Mg₄VO₅ [I4/m]; r2SCAN+U; V/N: 9.5 Å3/atom
TiNi2Si2 [I4/mmm], (103) surface; r2SCAN; WF: 4.54 eV
PbSc₁₆Si₁₅O₅₆ [R3̄m]; r2SCAN; net spin moment: 0.00 μB/atom
BaHfTe₃ [Pnma]; r2SCAN+rVV10; calculated band gap Eg: 0.16 eV
ZnBe₂Te₃ [Cc]; HSE06; calculated band gap Eg: 2.77 eV
PbLa7GaAl7O24 [P1], (1-10) surface; r2SCAN; γ_surf: 1.40 J/m²
AgZn2InS4 [I-42m]; HSE06; net spin moment: 0.00 μB/atom
GaAlO3 [P21/m], (100) surface, slab: large; the study of adsorption in HSE06 (starting from r2SCAN's structures); E_ads(F) from HSE06: 2.92 eV
ZnGa₃ON₃ [P1]; r2SCAN+rVV10; K0: 184 GPa
MgHg₂ZnSe₄ [I4̄2m]; r2SCAN+rVV10; K0: 56 GPa
chalcopyrite lithium gallium telluride; the study of doping limits (r2SCAN, against HSE06's band edges); p-type Fermi level limit above Ev: 0.19 eV; n-type dopability limit below the conduction-band minimum (CBM): 0.85 eV; min(n-type doping limit below CBM, p-type doping limit above VBM): 0.19 eV
V₇Ir [I4/mmm], (211) surface plane; r2SCAN; WF: 3.86 eV
GaAlTe₂ [Cmc2₁]; r2SCAN+rVV10; V/N: 31.1 Å3/atom
KLiCu₂Si₄O₁₀F₂ [P1̄]; r2SCAN+U (remark: the magnetic order is undecided); largest atomic magnetic moment: 0.77 Bohr magnetons; Js: 0.00 T; magnetic energy difference ΔE = E_other − EFM (lowest-energy other order): 0.0 meV per magnetic atom
Li₂SrBr₄ [Cmc2₁], (010) surface plane; r2SCAN; ionization energy: 7.41 eV
Ta2NbW2Re4 [I4/mmm], (112) surface; r2SCAN; WF: 4.53 eV
Hf₇ZrO₁₆ [P1]; r2SCAN; shear modulus μ: 117 GPa; Young's modulus: 298 GPa
lanthanum tantalate [P2/c]; r2SCAN; ΔEf: -3.52 eV atom⁻¹
tin telluride [Pm3̄m], (111) surface plane; r2SCAN+rVV10; WF: 4.70 eV [measured: SnTe (Fm-3m): work function = 5.1 eV (8e+20 carriers per cm³, p-type, from Al-Al2O3-SnTe junction, tunnelling)]
SrNi₄O₈ [R3̄m]; r2SCAN+U; K0: 102 GPa
TiNbTc [P3m1], (011̄1) surface plane; r2SCAN; γ_surf: 2.42 J/m²
YFeO3 [P63cm]; r2SCAN+U; ρ_calc: 5.11 g/cm^3; decomposition energy (negative if stable): 25 meV atom⁻¹ [measured: YFeO3 (perovskite, Pnma): density = 5.667 g/cm³ (from unit-cell volume)]
FeNiAs2 [Pmma], (012) surface, slab: large; RPBE; ΔE_H (RPBE): 0.05 eV; ΔE_O (RPBE): 0.94 eV; RPBE adsorption energy difference E_ads(H) − E_ads(O): -0.89 eV
NaIr₅Zn₂Al₂As [P4/nmm]; r2SCAN; K0: 123 GPa